Calculated properties

Crystal	System	Method	Remark	log10 of the site-normalized net reaction rate in s⁻¹ at 150 °C, with competing channels neglected	log10 of the site-normalized net reaction rate in s⁻¹ at 250 °C, with competing channels neglected	log10 of the site-normalized net reaction rate in s⁻¹ at 350 °C, with competing channels neglected
amorphous SiO2 surface bearing 4.1 OH groups per nm²	reaction O-H* + Ru(chd)(CO)3 → O-Ru(CO)3(chd·H)* (Ru(chd)(CO)3 = tricarbonyl(1,3-cyclohexadiene)ruthenium) at a full inhibitor layer of trimethoxy(propyl)silane (bound by Si(nPr)(OMe)3 + H* → SiC5H13O2* + CH4O; 2.8 per nm²), 1.45 nm² slab cell, gas phase at 10 Pa	transition-state theory on rev-vdW-DF2//r²SCAN+rVV10	not checked against measurements; from a constrained structure, not a true saddle; one patch of a glass that a learned potential made; the final products' energy is unknown; the slab has a lower form; with estimated vibrations	-67.6	-55.1	-46.5
bare W(110) surface	reaction MoCp2H2 → C10H11Mo* + H* (by C-H scission; MoCp2H2 = bis(cyclopentadienyl)dihydridomolybdenum) at a full inhibitor layer of acetic acid (bound by AcOH → C2H3O2* + ½ H2; 7.4 per nm²), 1.48 nm² slab cell, gas phase at 10 Pa	transition-state theory on optB88-vdW//r²SCAN+rVV10	not checked against measurements; from a constrained structure, not a true saddle; the final products' energy is unknown; with estimated vibrations	-87.8	-71.2	-59.9